Computed values

Q: What does HISS give for Mn(Ti) in tetragonal SrTiO₃ (No. 140) (spin magnetic moments of 4 and 5 μB in charge states -1 and -2, respectively) (remark: the carrier changes its orbital on the way; depends on the cell's size; may include a distortion of the host itself; such barriers missed their lab check, and real ones can be far lower)?
A: The classical barrier to electron trapping by the defect in charge state -1, from configuration-coordinate curves is 0.04 eV, the electron capture barrier from Marcus theory (initial charge state -1) is 0.04 eV and the hole capture barrier from Marcus theory (initial charge state -2) is 0.40 eV.